Within PBEsol, MgCdCu2O4 (space group Pm) is found to have an average bond length from Cu to its 4 closest atoms of 1.987 Å.